Simulation summary

monoclinic hafnium oxide, complex of an O vacancy and a N-for-O substitution (V_O–N_O), on the O site with 3 Hf neighbours at a mean 2.08 Å and the O site with 3 Hf neighbours at a mean 2.08 Å, net spin 0 μB at charge +3 and 1 μB at charge +2, in a metastable form at charge +3 / r2SCAN (remark: one charge is never the lowest (negative U); such energies were too low in their lab check) / photon energy of vertical emission on electron capture at charge +3, if radiative: 0.59 eV
ordered Hf0.5Zr0.5O2 [Pc, monoclinic], oxygen divacancy (V_O–V_O), on the O site with 2 Hf + 2 Zr neighbours at a mean 2.19 Å and the O site with 2 Hf + 2 Zr neighbours at a mean 2.19 Å, net spin 1 μB at charge +1 and 0 μB at charge 0, in a metastable form at charge +1 / HISS (remark: the host also self-traps holes; such values missed their lab check) / vertical PL energy, valence band hole captured by the defect at q = 0: 3.74 eV / vertical photoionisation energy for hole release from charge state +1: 5.40 eV
4H-silicon carbide, complex of the O interstitial and a C self-interstitial (O_i–C_i), net spin 0 μB at charge 0 and 1 μB at charge -1, in a metastable form at charge 0 / r2SCAN (remark: such energies were too low in their lab check) / photon energy of vertical emission on electron capture at charge 0, if radiative: 0.68 eV / vertical optical ionization energy, electron to the conduction band, initial charge state -1: 1.56 eV / vertical PL energy, valence band hole captured by the defect at q = -1: 1.05 eV / vertical photoionisation energy for hole release from charge state 0: 1.93 eV